r2SCAN + harmonic transition-state theory gives a normal In-O bond in the near-interface region of Al$_2$O$_3$ on cation-terminated In$_{0.5}$Ga$_{0.5}$As(001) (0.5 Å into the amorphous Al2O3 from interface 1, the upper cation-terminated (001) face of In0.5Ga0.5As against Al2O3, total charge 0, reaction: In-O + H2O → In-OH + H-O) (remark: one path at one site in one model; the products have a lower arrangement; only H's modes are counted, with one too many at the saddle; no tunnelling; not checked against measurements) a kinetic isotope effect on the reverse rate constant, k$_H$/k$_D$, at 125 °C of 0.8 and a kinetic isotope effect on the reverse rate constant, k$_H$/k$_D$, at 400 °C of 0.8.